Calculated properties

A Hf atom (in C8H19HfO3; bonded to 3 O, and to 2 O of the surface) of the adsorbed product of the step O-Hf(OtBu)3* + H2O → O-Hf(OH)(OtBu)2* + tBuOH (earlier: Hf(OtBu)4 binds at O-H and loses OtBu as tBuOH) on hydroxyl-covered monoclinic HfO2(-111) with OH densities of 2.3 nm⁻² (terminal) and 2.3 nm⁻² (bridging) (at a coverage of 0.76/nm²) was studied in PBEsol ΔSCF on r2SCAN+rVV10 geometries (remark: not checked against measurements; the product may have lower forms; less sure for a transition metal in a compound), where its core-level Hf 4f7/2 binding-energy shift (relative to Hf bonded to 4 O in gaseous Hf(OtBu)4) equals 0.25 eV.
the product complex for the gas-phase protonolysis reaction NbH3Cl2 + H2 → NbH4Cl + HCl (multiplicity = 1) was studied in ωB97X-D3(BJ), where its hydrogen–chlorine distance for the bond that the reaction forms equals 1.29 Å and its hydrogen-chlorine bond order from Mayer analysis for the bond that the reaction forms equals 0.94.